DFT results

Crystal; System; Method; Remark; Result
Si(001)/Si4O5N2 interface; Si dangling bond (backed by three Si, a centre of the Pb family) with added SH near the interface, 0.9 Å into the Si from interface 1; HSE06; "one site in one model; the site was built around H, so may be tight; a lower structure may be missing; not checked against measurements"; "passivation reaction energy (negative if exothermic) exchanging atoms with orthorhombic S8 and H2 molecules (Fermi level at mid-gap of Si) 0.14 eV; reaction energy ΔE of defect + H2S → passivated defect + 1/2 H2 (Fermi level at Si midgap, negative when exothermic) 0.57 eV"
SH-treated Ga dangling bond (N3 back-bonded) near the SiO2/GaN interface on the polar faces; 0.7 Å into the GaN from interface 1, the Ga face, (0001), of GaN against SiO2; r²SCAN; "one site in one model; the site was built around H, so may be tight; a lower structure may be missing; the passivant also bonds to other atoms; its depth differs with its charge; not checked against measurements"; "passivation reaction energy (negative if exothermic) exchanging atoms with orthorhombic S8 and H2 molecules (Fermi level at mid-gap of GaN) -0.58 eV; reaction energy for defect + H2S → passivated defect + 1/2 H2 (negative if exothermic), Fermi level at midgap of GaN -0.30 eV"